Computed values

crystal	system	theory	remark	result
monoclinic P21/c ZrO2 with 6.25% cation-site Sb doping and 1.56% of O sites vacant for charge compensation	no applied stress, one SQS realization with cell contents Zr30Sb2O63	r²SCAN+rVV10	-	effective coordination number around Sb 4.6; mean interatomic distance from Sb to its bonded neighbors 2.147 Å; effective coordination number around Zr 6.7; mean interatomic distance from Zr to its bonded neighbors 2.142 Å; effective coordination number around O 3.4; mean interatomic distance from O to its bonded neighbors 2.143 Å
TiO2 (anatase, 8 f.u.) with Sb on 1 of the Ti sites and N on 1 of the O sites	minimum-energy configuration among those examined, no residual stress, sp. gr. Cm	r²SCAN+rVV10	not checked against measurements	effective number of nearest neighbors around Sb 6; largest Sb displacement magnitude u_max from ideal positions 0.02 Å; largest O displacement magnitude u_max from ideal positions 0.08 Å; largest N displacement magnitude u_max from ideal positions 0.06 Å
tetragonal (P42/nmc) Hf0.5Zr0.5O2 with Sb on 6.25% of the cation sites and compensating vacancies on 1.56% of the O sites	stress-free, one quasi-random Hf15Zr15Sb2O63 cell	r²SCAN+rVV10	the tetragonal cell is distorted, and is tetragonal only on average	effective coordination number around Sb 4.0; mean interatomic distance from Sb to its bonded neighbors 2.094 Å; effective coordination number around Hf 6.5; mean interatomic distance from Hf to its bonded neighbors 2.128 Å; effective coordination number around Zr 6.6; mean interatomic distance from Zr to its bonded neighbors 2.150 Å
Sb-doped tetragonal (P42/nmc) HfO2 with Sb on 18.8% of cation sites and compensating vacancies on 4.69% of O sites	no applied stress, one SQS realization with cell contents Hf26Sb6O61	r²SCAN+rVV10	the tetragonal cell is distorted, and is tetragonal only on average	effective coordination number around Sb 3.8; mean interatomic distance from Sb to its bonded neighbors 2.084 Å; effective coordination number around Hf 6.4; mean interatomic distance from Hf to its bonded neighbors 2.127 Å; effective coordination number around O 3.2; mean interatomic distance from O to its bonded neighbors 2.124 Å
rutile cell of 8 TiO2 formula units in which 1 Zn and 2 Sb occupy Ti sites	zero-stress geometry, most favorable configuration found, SG Imm2	r²SCAN+rVV10	not checked against measurements	effective number of nearest neighbors around Sb 6; largest Sb displacement magnitude u_max from ideal positions 0.01 Å; ⟨Zn–X⟩ bond length 2.062 Å; shortest Zn–ligand distance 2.042 Å; effective number of nearest neighbors around Zn 6; largest Zn displacement magnitude u_max from ideal positions 0.01 Å